DFT results

With r²SCAN+rVV10 on rescaled rev-vdW-DF2 geometries, we obtain for F in place of one Rh atom 2.3 Å below the Al/Rh-terminated RhAl(110) surface (F relaxes off the site) (remark: the same calculation in rev-vdW-DF2 missed its lab check on pure metals; metastable, as the impurity lies over 1 eV lower away from the site) a reaction energy for substituting F for Rh, consuming HF(g) and yielding ½ H2(g) and Rh(s) of 2.73 eV and a segregation energy ΔE_seg referenced to a like site 4.3 Å beneath the surface (negative values favour this site) of -0.62 eV.

With RPBE on rescaled rev-vdW-DF2 geometries, we obtain for one oxygen atom incorporated on the niobium sublattice of NbSi2 at 0.7 Å below the silicon-terminated (10-12) face (O moves off-site on relaxation) (remark: the same calculation in rev-vdW-DF2 missed its lab check on pure metals; a host atom moved far off its site; metastable, as the impurity lies lower away from the site) an energy to replace one niobium atom with oxygen, using gaseous H2O minus H2 as the source and solid niobium as the sink of 2.18 eV and a segregation energy ΔE_seg referenced to a like site 4.1 Å beneath the surface (negative values favour this site) of -2.32 eV.

Calculations on Ta in place of one Ni atom 0.7 Å below the Si-terminated NiSi2(111) surface with r²SCAN+rVV10 on rescaled rev-vdW-DF2 geometries (remark: the same calculation in rev-vdW-DF2 missed its lab check on pure metals) yield a Ta_Ni defect formation energy (μ_Ta from solid Ta, μ_Ni from ferromagnetic bulk Ni) of 1.94 eV.

Calculations on B in place of one Si atom 2.5 Å below the Ni/Si-terminated NiSi(111) surface (axes b < a < c) with r²SCAN+rVV10 on rescaled rev-vdW-DF2 geometries (remark: the same calculation in rev-vdW-DF2 missed its lab check on pure metals) yield a substitution energy of B for Si (B referenced to gas-phase BH3 minus 3/2 H2, Si to solid Si) of 0.30 eV and a segregation energy ΔE_seg referenced to a like site 4.9 Å beneath the surface (negative values favour this site) of -0.05 eV.

With RPBE on rescaled rev-vdW-DF2 geometries, we obtain for Cl-substituted Ru(10-10) (one host atom replaced in the top layer) (Cl moves off-site on relaxation) (remark: the same calculation in rev-vdW-DF2 missed its lab check on pure metals; metastable, as the impurity lies lower away from the site) a reaction energy for substituting Cl for Ru, consuming HCl(g) and yielding ½ H2(g) and Ru(s) of -0.12 eV and a segregation energy ΔE_seg referenced to a like site 4.6 Å beneath the surface (negative values favour this site) of -5.03 eV.

Calculations on a single silicon atom substituted into the copper lattice 4.1 Å beneath the (111) face with r²SCAN+rVV10 on rescaled rev-vdW-DF2 geometries (remark: the same calculation in rev-vdW-DF2 missed its lab check on pure metals) yield a reaction energy ΔE for host + Si(s) → Si-substituted host + Cu(s) of -0.32 eV.

With RPBE on rescaled rev-vdW-DF2 geometries, we obtain for one Rh atom replacing one Si atom 0.5 Å under the Si-terminated (112) face of MoSi2 in its tetragonal form (remark: the same calculation in rev-vdW-DF2 missed its lab check on pure metals; metastable, as a structure with a displaced host atom lies lower) a reaction energy ΔE for host + Rh(s) → Rh-substituted host + Si(s) of -0.04 eV and a segregation energy ΔE_seg referenced to a like site 4.4 Å beneath the surface (negative values favour this site) of -2.34 eV.

Calculations on Sn in place of one Al atom in the top plane of the Al/Ni-terminated NiAl(110) surface with rev-vdW-DF2 (remark: this method missed its lab check on pure metals) yield a substitutional energy of Sn at the Al site (reference states: crystalline α-Sn and Al) of 0.03 eV and a segregation energy ΔE_seg referenced to a like site 4.2 Å beneath the surface (negative values favour this site) of -1.57 eV.

Calculations on a single zinc atom substituted into the tantalum lattice 4.6 Å beneath the (110) face with RPBE on rescaled rev-vdW-DF2 geometries (remark: the same calculation in rev-vdW-DF2 missed its lab check on pure metals) yield a reaction energy ΔE for host + Zn(s) → Zn-substituted host + Ta(s) of 0.40 eV.

With rev-vdW-DF2, we obtain for Ti in place of one Si atom 0.5 Å below the Si/Ti-terminated C54-TiSi2(131) surface (axes chosen so that a < b < c) (remark: this method missed its lab check on pure metals) a reaction energy ΔE for host + Ti(s) → Ti-substituted host + Si(s) of -0.09 eV and a segregation energy ΔE_seg referenced to a like site 4.6 Å beneath the surface (negative values favour this site) of -0.90 eV.

With r²SCAN+rVV10 on rescaled rev-vdW-DF2 geometries, we obtain for chlorine replacing one tantalum atom 3.7 Å below the nitrogen-terminated (10-11) face of ε-phase TaN (Cl moves off-site on relaxation) (remark: the same calculation in rev-vdW-DF2 missed its lab check on pure metals; metastable, as a structure with a displaced host atom lies over 1 eV lower) a reaction energy for substituting Cl for Ta, consuming HCl(g) and yielding ½ H2(g) and Ta(s) of 7.77 eV.

Calculations on a single Si-for-Cu substitution 3.5 Å under the terminating Al plane of θ-CuAl2(001) with RPBE on rescaled rev-vdW-DF2 geometries (remark: the same calculation in rev-vdW-DF2 missed its lab check on pure metals; run without spin, though it may be magnetic) yield a reaction energy ΔE for host + Si(s) → Si-substituted host + Cu(s) of 0.95 eV.

Calculations on one As atom replacing one Si atom 4.4 Å under the Si-terminated (112) face of WSi2 in its tetragonal form with BEEF-vdW on rescaled rev-vdW-DF2 geometries (remark: the same calculation in rev-vdW-DF2 missed its lab check on pure metals) yield a substitution energy of As for Si (As referenced to gas-phase AsH3 minus 3/2 H2, Si to solid Si) of 0.13 eV.

Calculations on an Sn atom occupying an Ti site in amorphous Ti42C17N41 (mean value over the sites sampled) with PBEsol on r²SCAN geometries (remark: not checked against measurements; a learned potential made the glass) yield a site-substitution energy against elemental bulk Sn and Ti of 5.36 eV.

Calculations on Ag in place of one Si atom 4.4 Å below the Co/Si-terminated CoSi(100) surface with BEEF-vdW on rescaled rev-vdW-DF2 geometries (remark: the same calculation in rev-vdW-DF2 missed its lab check on pure metals; the clean slab may be magnetic) yield a reaction energy ΔE for host + Ag(s) → Ag-substituted host + Si(s) of 3.26 eV.

Calculations on Ti substituting for one Co atom 1.9 Å beneath the (0001) surface of ferromagnetic Co with rev-vdW-DF2 (remark: this method missed its lab check on pure metals) yield a Ti_Co defect formation energy (μ_Ti from solid Ti, μ_Co from ferromagnetic bulk Co) of -0.71 eV and a segregation energy ΔE_seg referenced to a like site 4.0 Å beneath the surface (negative values favour this site) of -0.06 eV.

With rev-vdW-DF2, we obtain for Mg in place of one Rh atom in the top plane of the Rh(111) surface (remark: this method missed its lab check on pure metals) a reaction energy ΔE for host + Mg(s) → Mg-substituted host + Rh(s) of -1.44 eV and a segregation energy ΔE_seg referenced to a like site 4.3 Å beneath the surface (negative values favour this site) of -0.88 eV.

With rev-vdW-DF2, we obtain for one oxygen atom incorporated on the titanium sublattice of Al3Ti at 4.0 Å below the aluminum-terminated (110) face (O moves off-site on relaxation) (remark: this method missed its lab check on pure metals) an energy to replace one titanium atom with oxygen, using gaseous H2O minus H2 as the source and solid titanium as the sink of 1.16 eV.

With DFT (r2SCAN), we obtain for an Ir atom occupying an Nb site in amorphous Ni60Nb40 (mean value over the sites sampled) (remark: not checked against measurements; a learned potential made the glass; only 2 sites gave a value) a site-substitution energy against elemental bulk Ir and Nb of -0.53 eV.

Calculations on the Al-terminated RuAl(100) surface with one Al atom at 2.8 Å depth replaced by Ga with r²SCAN+rVV10 on rescaled rev-vdW-DF2 geometries (remark: the same calculation in rev-vdW-DF2 missed its lab check on pure metals) yield a substitution energy of Ga for Al (Ga referenced to gas-phase GaH3 minus 3/2 H2, Al to solid Al) of -0.83 eV and a segregation energy ΔE_seg referenced to a like site 5.8 Å beneath the surface (negative values favour this site) of -0.01 eV.

Calculations on Al/Ir-terminated IrAl(110) with one outermost Al atom replaced by Cu with RPBE on rescaled rev-vdW-DF2 geometries (remark: the same calculation in rev-vdW-DF2 missed its lab check on pure metals) yield a reaction energy ΔE for host + Cu(s) → Cu-substituted host + Al(s) of 2.01 eV and a segregation energy ΔE_seg referenced to a like site 4.4 Å beneath the surface (negative values favour this site) of 0.01 eV.

With BEEF-vdW on rescaled rev-vdW-DF2 geometries, we obtain for Ge in place of one Si atom 4.2 Å below the Si-terminated TaSi2(10-12) surface (remark: the same calculation in rev-vdW-DF2 missed its lab check on pure metals) a reaction energy ΔE for host + Ge(s) → Ge-substituted host + Si(s) of 0.58 eV.

With rev-vdW-DF2, we obtain for B in place of one Co atom 0.7 Å below the Si-terminated CoSi2(111) surface (remark: this method missed its lab check on pure metals; the thin clean slab is slightly more stable with its upper planes slid) an incorporation energy of B in place of Co (B supplied by gaseous BH3 minus 3/2 H2, removed atom added to the ferromagnetic Co crystal) of 0.33 eV and a segregation energy ΔE_seg referenced to a like site 3.8 Å beneath the surface (negative values favour this site) of -0.27 eV.

With RPBE on r²SCAN geometries, we obtain for an Ir atom occupying an W site in amorphous Ru46W28N26 (mean value over the sites sampled) (remark: not checked against measurements; a learned potential made the glass; only 2 sites gave a value) a site-substitution energy against elemental bulk Ir and W of 1.11 eV.

With rev-vdW-DF2, we obtain for As-substituted Mo(110) (one host atom replaced in the top layer) (remark: this method missed its lab check on pure metals) a substitution energy of As for Mo (As referenced to gas-phase AsH3 minus 3/2 H2, Mo to solid Mo) of -2.58 eV and a segregation energy ΔE_seg referenced to a like site 4.4 Å beneath the surface (negative values favour this site) of -2.12 eV.

Calculations on a single antimony atom substituted into the iridium lattice 4.4 Å beneath the (111) face with RPBE on rescaled rev-vdW-DF2 geometries (remark: the same calculation in rev-vdW-DF2 missed its lab check on pure metals) yield a substitution energy of Sb for Ir (Sb referenced to gas-phase SbH3 minus 3/2 H2, Ir to solid Ir) of 0.32 eV.

Calculations on an Cu atom occupying an Ta site in amorphous Cu50Ta50 (mean value over the sites sampled) with RPBE on r²SCAN geometries (remark: not checked against measurements; a learned potential made the glass; only 2 sites gave a value) yield a site-substitution energy against elemental bulk Cu and Ta of 0.44 eV.

Calculations on Ge in place of one Mo atom 4.1 Å below the Si-terminated Mo3Si(110) surface with RPBE on rescaled rev-vdW-DF2 geometries (remark: the same calculation in rev-vdW-DF2 missed its lab check on pure metals) yield a reaction energy ΔE for host + Ge(s) → Ge-substituted host + Mo(s) of 1.69 eV.

With BEEF-vdW on rescaled rev-vdW-DF2 geometries, we obtain for Zr in place of one Sc atom 2.6 Å below the Al/Sc-terminated Al3Sc(111) surface (remark: the same calculation in rev-vdW-DF2 missed its lab check on pure metals) a reaction energy ΔE for host + Zr(s) → Zr-substituted host + Sc(s) of -0.22 eV and a segregation energy ΔE_seg referenced to a like site 4.9 Å beneath the surface (negative values favour this site) of -0.02 eV.

With RPBE on r²SCAN geometries, we obtain for Ta on Ti's site in amorphous TiSi (mean over sites) (remark: not checked against measurements; a learned potential made the glass) a site-substitution energy against elemental bulk Ta and Ti of 0.48 eV.

Calculations on the Sc-terminated ScSi(010) surface with one Sc atom at 2.6 Å depth replaced by C (axes c < a < b, C relaxes off the site) with BEEF-vdW on rescaled rev-vdW-DF2 geometries (remark: the same calculation in rev-vdW-DF2 missed its lab check on pure metals; run without spin, though it may be magnetic; metastable, as the impurity lies lower away from the site) yield a substitutional incorporation energy (C supplied by gaseous CH4 minus 2 H2, displaced Sc going to crystalline Sc) of 5.69 eV.

Calculations on the Si-terminated PtSi(011) surface with one Si atom at 5.1 Å depth replaced by Sb (lattice parameters b < a < c) with r²SCAN+rVV10 on rescaled rev-vdW-DF2 geometries (remark: the same calculation in rev-vdW-DF2 missed its lab check on pure metals) yield a substitution energy of Sb for Si (Sb referenced to gas-phase SbH3 minus 3/2 H2, Si to solid Si) of 0.26 eV.